| Crystal | Symmetry | Case | Theory | Remark | Result | measured |
|---|---|---|---|---|---|---|
| monoclinic Pd₈Au₂Ge | C2/m | 197Au Mössbauer effect | r2SCAN meta-GGA | - | quadrupole splitting (Au) -0.18 mm/s; field gradient Vzz (Au) -1.69 ×10²¹ V/m²; field gradient's asymmetry (Au) 0.18 | - |
| β-Ga₂O₃ | - | vacancy–Hf defect pair (V_O–Hf_Ga) | HSE06 hybrid DFT | Hf_Ga–v_O(+3) is lower with its parts further apart | binding energy (positive if they attract) (Hf_Ga(+1) + v_O(+2) → Hf_Ga–v_O(+3)) -1.14 eV | - |
| trigonal BaGe₄O₉ | P321 | interstitial Ge, defect formation energy minimized over growth conditions | r2SCAN with HSE06 band edges | - | formation energy with Fermi level in mid gap 1.06 eV | - |
| rhombohedral RbYO₂ | R3̄m | interstitial O | r2SCAN with HSE06 band edges | further charges may be stable | classical barrier to nonradiative capture (hole capture at charge -2) 0.60 eV | - |
| orthorhombic ScWMn | Imma | - | r2SCAN meta-GGA | - | Curie Weiss temperature -500 K | - |
| GaGeAsS | P3m1 | - | r2SCAN+rVV10 | - | rms displacement at 298 K (S, c) 0.129 Å; rms displacement at 298 K (S, perpendicular to c) 0.094 Å | - |
| tetragonal Sm₂Ti₂O₅S₂ | I4/mmm | r2SCAN-optimized structure | G₀W₀@HSE06 | 4f levels left out | calculated band gap 2.50 eV | band gap = 2.0 eV (approximate value) |
| α-LiAlSiO₄ | R3 | - | r2SCAN meta-GGA | signs depend on the cell's orientation | ions' part of the Pockels coefficient (r33) 0.03 pm/V; ions' part of the Pockels coefficient (r22) -0.01 pm/V; ions' part of the Pockels coefficient (r11) -0.01 pm/V; ions' part of the Pockels coefficient (r51) -0.01 pm/V; ions' part of the Pockels coefficient (r41) 0.00 pm/V; ions' part of the Pockels coefficient (r13) 0.00 pm/V | - |
| monoclinic NaGeTaO₅ | C2/c | - | r2SCAN meta-GGA | - | rms displacement at 298 K (Ta, a) 0.072 Å; rms displacement at 298 K (Ta, b) 0.069 Å; rms displacement at 298 K (Ta, c) 0.069 Å; rms displacement at 298 K (O, a) 0.092 Å; rms displacement at 298 K (O, b) 0.090 Å; rms displacement at 298 K (O, c) 0.095 Å | - |
| hexagonal ZnO | P6₃mc | interstitial Zn, defect formation energy minimized over growth conditions | r2SCAN with HSE06 band edges | further charges may be stable | formation energy with Fermi level in mid gap 0.58 eV | - |
| h-BaTiO₃ | - | interstitial Ti, defect formation energy minimized over growth conditions | r2SCAN with HSE06 band edges | further charges may be stable; The perfect crystal gains by a distortion that a defect or a carrier set off in another calculation, so it is probably unstable at 0 K, and these numbers are for the undistorted form | formation energy with Fermi level at valence band top (charge +4) -9.04 eV; formation energy with Fermi level at valence band top (charge +3) -6.48 eV | - |
| KAuPuSe3 | Cmcm | 197Au Mössbauer spectrum | r2SCAN+rVV10 | - | quadrupole splitting (Au) -1.34 mm/s; field gradient Vzz (Au) -12.5 ×10²¹ V/m²; field gradient's asymmetry (Au) 0.27 | - |